Calculated properties

LaSb₃Te₆ [P2₁/m, #11]
functional: a photovoltaic cell's simulation (drift-diffusion, with HSE06's gap and AMSET on r²SCAN's bands)
PCE under a 638 nm laser: 9.31 %
fill factor (FF) under a 638 nm laser: 62 %
short-circuit current per unit incident power under 638 nm laser illumination: 514 mA/W
open-circuit voltage (V_OC) at a laser wavelength of 638 nm: 0.29 V

TiFe₅ [P-3m1, #164]
functional: DFT (r2SCAN)
volume: 12 Å3/atom

TlNbSe₂ [P-6m2, #187], (0001) facet
functional: DFT (r2SCAN)
vacuum work function: 2.8 eV

pyrochlore calcium pyrotantalate
functional: hybrid DFT (HSE06)
calculated energy gap: 3.8 eV

hexagonal cobalt(II) oxide
functional: r²SCAN+U
volumetric mass density: 5.21 g/cm3
E_compound − E_competing phases: -72 meV atom⁻¹
measured: CoO (NaCl structure, Fm-3m): density 6.438 g/cm³

Li₂Mn(CO₃)(PO₄) [P-1, #2]
functional: r²SCAN+U
G-modulus: 24 GPa
modulus of elasticity: 63 GPa

LiScSe₂ [R-3m, #166], (10-17) facet
functional: r²SCAN+rVV10
E_surf: 0.6 J/m²

CrTaO₄ (chromium tantalate) [I4₁md, #109]
functional: DFT (r2SCAN)
volume: 11 Å3/atom